| Formula | Functional | Result |
|---|---|---|
| bilayer with Bi2Te2S on top of SnSe2 | r²SCAN+rVV10 with HSE06 band edges | conduction-band offset (Bi2Te2S minus SnSe2) 0.0751 eV |
| bilayer with HfSeS on top of PtS2 | r²SCAN+rVV10 with HSE06 band edges | conduction-band offset (HfSeS minus PtS2) -0.454 eV |
| bilayer with PdSe2 on top of WSSe | r²SCAN+rVV10 with HSE06 band edges | conduction-band offset (PdSe2 minus WSSe) -0.357 eV |
| bilayer with WTeS on top of PtTeSe | r²SCAN+rVV10 with HSE06 band edges | conduction-band offset (WTeS minus PtTeSe) 0.144 eV |